DFT results

h-BN on monolayer WSe2, model's 16 W atoms bonded to six Se in the monolayer WSe2 in a stack / PBEsol on HSE06+D3(BJ) geometries (remark: atoms' shifts narrowly missed their lab check; one small model of the interface) / mean initial-state W 4f binding-energy shift (relative to the mean line inside the monolayer WSe2) 0.00 eV / lowest initial-state W 4f binding-energy shift (relative to the mean line inside the monolayer WSe2) -0.01 eV / highest initial-state W 4f binding-energy shift (relative to the mean line inside the monolayer WSe2) 0.00 eV
glassy AlOF, reaction Al(C2H5)2* + F* + C2H6(g) → Al(C2H5)3* + HF(g) at a top Al atom (originally bonded to 4 F and 2 O), after surface restructuring, in a cell of 1.39 nm² / RPBE//r2SCAN+rVV10 (remark: not checked against measurements; a state may be metastable; one site of one small amorphous model) / reaction energy of the ligand's uptake 3.19 eV
wurtzite AlN alloyed with Mg and Ti at 8.33% and 8.33% of the cation sites, respectively, (0001) film, -2% biaxial strain, one Al40Mg4Ti4N48 SQS, single-domain / r2SCAN+rVV10 (remark: not checked against measurements) / elastic constant C11 400 GPa / elastic constant C12 169 GPa / elastic constant C13 119 GPa / elastic constant C33 370 GPa / elastic constant C44 102 GPa
amorphous In-Ga-Zn oxide (In:Ga:Zn = 1:1:4), O atom (bonded to 1 In and 3 Zn at 1.98 to 2.05 Å), defect-free, quenched sample 3 / r2SCAN with semicore states (remark: such values missed their lab check; a learned potential made the glass) / quadrupole coupling C_Q of ¹⁷O 1.95 MHz
GaAs, Ti_{Ga}, total magnetization (μB): 0 for q = +1, 1 for q = 0 / DFT (r2SCAN) / mass-weighted displacement ΔQ between the charge states (+1/0) 1.30 amu^½ Å / largest displacement of an atom between the charge states (+1/0) 0.04 Å
clean C54-TiSi2(001), reaction Mo(NtBu)2(NMe2)2 → Mo(NtBu)(NMe2)2* + NtBu* (Mo(NtBu)2(NMe2)2 = bis(tert-butylimido)bis(dimethylamido)molybdenum), 1.57 nm² surface unit cell / optB88-vdW//r2SCAN+rVV10 (remark: r2SCAN+rVV10 missed its lab check on barriers; a lower path may exist; other bonds change too; the slab has a lower form) / transition-state energy (relative to the separated reactants) -3.34 eV
hcp Ru(10-11) capped with a thin melt-quenched RuO2 layer, coverage 43 atoms/nm², average of 2 configurations, top two substrate layers 0.34 Å apart as cut, 105 Å² surface cell / PBEsol + Boltzmann transport (remark: the same calculation in r2SCAN missed its lab check; a learned potential made the layer) / diffuseness 1 - p of electron scattering (share of drift momentum lost, 0 if specular) 0.869 / added resistivity times thickness per surface of a thick film (averaged over current directions) 7.87 μΩ cm nm / added resistivity times thickness per surface of a thick film (current along [1-210]) 7.66 μΩ cm nm / added resistivity times thickness per surface of a thick film (current along [10-1-2]) 8.08 μΩ cm nm
amorphous GaZnO_x (Ga/Zn = 1/5), Zn atom (bonded to 4 O; 3.98 Å from the defect) at an O vacancy (charge +2; the missing O was bonded to 4 Zn; nearest metals Zn at 2.3 Å, Zn at 2.7 Å, Zn at 2.8 Å, Zn at 3.4 Å and Zn at 3.7 Å) / LAK on r2SCAN geometries (remark: such values missed their lab check; a learned potential made the glass) / quadrupole coupling C_Q of ⁶⁷Zn 29.0 MHz
gaseous (1,5-cyclooctadiene)dimethylplatinum (PtMe2(cod)), C atom (bonded to H, 2 C and Pt; one of 4 alike), free gas-phase molecule / HSE06 ΔSCF on r2SCAN+rVV10 geometries (remark: its lab check passed, but lacked some of these elements) / core-level C 1s binding energy (from the vacuum level, calibrated to one measured line) 290.28 eV / core-level C 1s binding-energy shift (relative to C bonded to 4 H in gaseous CH4) -0.56 eV
an adlayer of ScCp on Al/Sc-terminated Al3Sc(111), 2.03 nm² cell / r2SCAN+rVV10//rev-vdW-DF2 (remark: not checked against measurements; may be too high, as it was run without spin) / mean formation energy per adsorbate (0.5 per nm², against Sc(s), CH4(g) and H2(g)) 4.05 eV / mean formation energy per adsorbate (1.0 per nm², against Sc(s), CH4(g) and H2(g)) 4.01 eV / mean formation energy per adsorbate (1.5 per nm², against Sc(s), CH4(g) and H2(g)) 4.02 eV / mean formation energy per adsorbate (2.0 per nm², against Sc(s), CH4(g) and H2(g)) 4.05 eV / mean formation energy per adsorbate (2.5 per nm², against Sc(s), CH4(g) and H2(g)) 4.06 eV / mean formation energy per adsorbate (3.0 per nm², against Sc(s), CH4(g) and H2(g)) 4.08 eV
As DB [one Al, one Ga, one In back-bonded] near the Al2O3/As-terminated In0.5Ga0.5As(001) interface, 1.1 Å into the In0.5Ga0.5As from interface 1, the upper As-terminated (001) face of In0.5Ga0.5As against Al2O3, total charge +1, reaction: As-H → bare As + H in a nearby bond / hybrid DFT (HSE06) (remark: one path at one site in one model; the bonds that change differ from those named; may include a change elsewhere in the stack; not checked against measurements) / energy of the transition state relative to the neutral passivated site alone and a hole at the valence edge of In0.5Ga0.5As 1.35 eV / energy of the final state relative to the neutral passivated site alone and a hole at the valence edge of In0.5Ga0.5As 0.66 eV
amorphous oxide with a metal composition of In:Ga:Zn = 1:3:2, O atom (bonded to 3 Ga; 3.85 Å from the defect) at interstitial H (charge +1; as a hydroxyl; nearest metals Ga at 2.5 Å, In at 2.6 Å, Zn at 2.7 Å, Ga at 2.9 Å and Ga at 3.3 Å) / HSE06 on r2SCAN geometries (remark: such values missed their lab check; a learned potential made the glass) / quadrupole coupling C_Q of ¹⁷O 5.97 MHz
gas-phase reaction Ga(hfac)3 → Ga(hfac)2 + hfac, hfac: hexafluoroacetylacetonato / a collision-limit estimate on PBE0-D3(BJ) (remark: not checked against measurements) / log10 of an upper bound on the high-pressure rate constant in s⁻¹ (200 °C) -19.7 / log10 of an upper bound on the high-pressure rate constant in s⁻¹ (300 °C) -12.4 / log10 of an upper bound on the high-pressure rate constant in s⁻¹ (400 °C) -7.4
neutral Sr atom interacting with a neutral Xe atom in vacuum, lowest-lying state found, measured from the free-atom dissociation limit / scalar-relativistic LDA (remark: not checked against measurements) / interaction energy (0.8 Å apart) 617.6 eV / interaction energy (0.9 Å apart) 396.8 eV / interaction energy (1 Å apart) 267.6 eV / interaction energy (1.1 Å apart) 186.4 eV / interaction energy (1.2 Å apart) 132.1 eV / interaction energy (1.3 Å apart) 94.24 eV
HfZrO4 (Pc), vacancy of O next to a vacancy of O, polar orthorhombic phase, Hf and Zr in alternate (001) planes, charge +2, on the O site with 2 Hf at 2.04 to 2.13 Å and 1 Zr at 2.17 Å and the O site with 2 Hf at 2.12 to 2.24 Å and 2 Zr at 2.15 to 2.26 Å, atom: Hf with 6 O at 2.05 to 2.72 Å, 1.9 Å from the defect / DFT (r2SCAN) (remark: the vacancy's electrons may be shared out unevenly) / Bader charge of Hf (ground state) 2.22 e / change in the Bader charge of Hf (from the perfect crystal) -0.44 e
gaseous Hf(SMe)4, name: tetrakis(methanethiolato)hafnium / binary-encounter-Bethe (BEB) theory on Hartree-Fock orbitals with an ωB97M-V threshold (remark: not checked against measurements; Hartree-Fock's electronic state may differ from DFT's) / total electron-impact ionization cross section at 10 eV 0.527 Å² / total electron-impact ionization cross section at 12 eV 2.51 Å² / total electron-impact ionization cross section at 15 eV 6.47 Å² / total electron-impact ionization cross section at 20 eV 13.3 Å² / total electron-impact ionization cross section at 30 eV 22.5 Å² / total electron-impact ionization cross section at 50 eV 29.3 Å²
amorphous oxide with a metal composition of In:Ga:Zn = 4:1:1, In atom (bonded to 5 O; 3.71 Å from the defect) at interstitial H (charge -1; as a hydroxyl; nearest metals Zn at 2.2 Å, In at 2.4 Å, In at 2.6 Å, Ga at 2.7 Å and Zn at 3.2 Å) / LAK on r2SCAN geometries (remark: such values missed their lab check, which had only other elements; a learned potential made the glass; the structure isn't a minimum in HSE06; metals trap two of the electrons, and in HSE06 such forms are almost never as stable as charge +1; includes a lasting rearrangement of the glass) / quadrupole coupling C_Q of ¹¹⁵In -66 MHz
amorphous oxide with a metal composition of In:Ga:Zn = 5:1:3, Zn atom (bonded to 3 O; 2.64 Å from the defect) at interstitial H (charge -1; as a hydroxyl; nearest metals Zn at 2.3 Å, Zn at 2.6 Å, Zn at 2.6 Å, In at 2.7 Å and Ga at 3.0 Å) / DFT (r2SCAN) (remark: such values missed their lab check; a learned potential made the glass; it may ionize in a larger cell; metals trap two of the electrons, and in HSE06 such forms are almost never as stable as charge +1) / quadrupole coupling C_Q of ⁶⁷Zn -13.0 MHz / field-gradient asymmetry η 0.85
RhSi (Pnma), (111) surface plane, outer planes as cut: Rh/Rh/Si/Rh at depths of 0.0/0.2/1.1/1.2 Å, axes: 5.6 × 3.1 × 6.4 Å / rev-vdW-DF2 (remark: not checked against measurements) / surface energy (at mid-range chemical potentials) 2.22 J/m² / surface energy (Si-poor limit) 2.03 J/m² / surface energy (Si-rich limit) 2.40 J/m²
Mg in place of one Si atom 4.1 Å below the Si-terminated NbSi2(10-12) surface / rev-vdW-DF2 (remark: this method missed its lab check on pure metals) / substitution energy (Mg taken from solid Mg, Si returned to solid Si) 1.58 eV
intermediate in the aqueous cleavage of the Si-N bond of Si(OH)2F-NHSiH3 (a cluster model of silicon nitride) by HF with H3O⁺, 3 further explicit waters, etchant at 1 mol/L, its parts already together, associative path; at this point: adduct / ωB97M-V/SMD//B3LYP-D4 / Si-N Wiberg bond order (bond to the leaving group) 0.43 / intrinsic atomic orbital charge on the central Si 1.97 e / intrinsic atomic orbital charge on the leaving N -0.93 e
CH3O* on Si-terminated TaSi2(10-12) / optB88-vdW//rev-vdW-DF2 (remark: the same calculation in rev-vdW-DF2 missed its lab check) / formation energy (against CH4(g), H2O(g) and H2(g)) -0.29 eV
clean α-Al2O3(0001), Si atom (bonded to 2 H and 2 N, and to O of the surface) of intact adsorbed SiH2(NHtBu)2, θ = 0.73 nm⁻² / HSE06 ΔSCF on r2SCAN+rVV10 geometries (remark: not checked against measurements; partly dissociated, with a bond stretched by over 18%; a bond of the surface opens) / core-level Si 2p3/2 binding-energy shift (relative to Si bonded to 2 H and 2 N in gaseous SiH2(NHtBu)2) 0.38 eV
AlCl on Ru(0001), 1.02 nm² surface supercell / optB88-vdW//rev-vdW-DF2 (remark: not checked against measurements; lies above a mixture of thinner and denser layers in rev-vdW-DF2) / mean adsorption energy per adsorbate (negative if bound) (2.9 per nm²) -3.09 eV / mean adsorption energy per adsorbate (negative if bound) (3.9 per nm²) -3.15 eV / mean adsorption energy per adsorbate (negative if bound) (5.9 per nm²) -3.22 eV
Si, Au_{Si}-C_{Si} pair, charge 0, Cs but nearly C3v symmetry, atom: the defect's C, with 3 Si and 1 Au as neighbours / DFT (r2SCAN) / single-atom (Einstein) wavenumber (stiffest axis, with all other atoms held) 603 cm-1 / single-atom (Einstein) wavenumber (middle axis, with all other atoms held) 596 cm-1 / single-atom (Einstein) wavenumber (softest axis, with all other atoms held) 481 cm-1
short-circuited Mo(110)/Pca2_1-Hf0.5Zr0.5O2(001)/Mo(110) heterostructure, 8 cation planes thick, ordered alloy, bcc Mo strained to fit the film, abrupt single-domain model, polarization counted from cubic fluorite, with Ti in place of all the outermost cations at its top interface, polarized away from the top interface / r2SCAN+rVV10 (remark: not checked against measurements) / out-of-plane polarization in the film's middle as a share of the bulk's 105 %
Yb-substituted AlN in the rocksalt structure (Yb cation-site fraction 33.3%), fully relaxed, single Al32Yb16N48 SQS / r2SCAN+rVV10 / effective coordination number of Al 5.2 / mean bond length of Al 2.060 Å / effective coordination number of Yb 5.7 / mean bond length of Yb 2.271 Å / effective coordination number of N 5.1 / mean bond length of N 2.112 Å
the reaction W(N(CH3)2)* → W* + N(CH3)2* on Si-terminated tetragonal WSi2(112) / r2SCAN+rVV10//rev-vdW-DF2 (remark: the same calculation in rev-vdW-DF2 missed its lab check; the saddle has no imaginary mode on a rigid slab; the barrier may be too low, as DFT didn't follow the whole path) / activation barrier from the adsorbed reactant 1.39 eV
NiSi2 (Fm-3m), freestanding 1.26-nm-thick (100)-oriented thin film, 9 atomic layers thick, Si-terminated top and bottom, current in the [001] direction at 300 K / PBEsol on rescaled r2SCAN geometries (remark: not checked against measurements) / ballistic conductance per width (Fermi level shifted by -0.2 eV) 12.3 G₀/nm / ballistic conductance per width (Fermi level shifted by -0.1 eV) 12.3 G₀/nm / ballistic conductance per width (Fermi level shifted by +0.1 eV) 11.9 G₀/nm / ballistic conductance per width (Fermi level shifted by +0.2 eV) 11.6 G₀/nm
P21/c monoclinic Hf0.5Zr0.5O2 with 6.25% Gd and 3.12% Ti cation-site substitution and 1.56% compensating O-site vacancies, fully relaxed, single Zr15Hf14Gd2TiO63 SQS / r2SCAN+rVV10 (remark: not checked against measurements; 4f levels left out) / calculated band gap (counting any defect levels) 3.11 eV
bulk NiCl2 (R-3m), etch reaction NiCl2(s) + 2 C2H6(g) → Ni(C2H5)2(g) + 2 HCl(g) / RPBE//r2SCAN+rVV10 (remark: only r2SCAN+rVV10 has a lab check's verdict) / overall reaction energy per atom removed 3.71 eV
gas-phase dissociative electron attachment e⁻ + PEt2 → PEt⁻ + C2H5 / ωB97M-V//ωB97X-D3(BJ) (remark: not checked against measurements) / thermochemical threshold energy at 0 K 2.07 eV